DFT results

## VFe₂Pb₃ intermetallic in Cmmm
DFT-r2SCAN results
DOS within ~0.4 eV of EF: 0.597 states/eV per atom
spin polarization near the Fermi level: 5.38 %
largest single-site spin moment (m_max): 2.755 μB